Simulation summary

| Crystal | Space group | Theory | E_above_hull [meV per atom] | Cohesive energy E$_{c}$ [eV per atom] | Theoretical density [g cm⁻³] | E$_{form}$ (SOC) [eV per atom] | observed |
|---|---|---|---|---|---|---|---|
| ZrSnS3 | Pnma | r2SCAN+rVV10 | 0.0 | 5.04 | 4.24 | -1.297 | density 4.302 g/cm³ (orthorhombic, calculated from X-ray cell) |